Simulation summary

We ran DFT (r2SCAN) on AgAuSn [F-43m, no. 216] and found that its unit cell dimension a is 6.451 angstrom, its ρ_calc is 10.48 g/cm³ and its average nearest-neighbor distance is 2.793 angstrom. We ran DFT (r2SCAN) on double perovskite Sr2AlTaO6 [Fm-3m] (+1.5% biaxial strain in the (110) plane) (remark: doubtful) and found that its reciprocal of the direction-averaged inverse hole effective mass is 1.175 m_e. We ran PET-MAD-S 1.6 (machine-learned potential) on Al₃Cu₃Pt [R3m, no. 160] and found that its heat of formation is -0.17 eV atom⁻¹. We ran WC on NiSn₂U₂Zn [P-6m2, no. 187] and found that its DOS within ~0.2 eV of EF is 1.428 states/eV per atom, its spin polarization around the Fermi energy is 34.19 % and its maximum spin magnetic moment on a single atom is 1.901 μ_B.